Computed values

crystal; space group; system; functional; remark; energy of formation [eV]
Sb₄Se₃Te₃; P1̄, #2; neutral antisite selenium on the tellurium sublattice (SeTe) (6-fold site), 30-atom cell, from the pure elements; TPSS; doubtful: it includes the strain energy of another functional's geometry; -0.4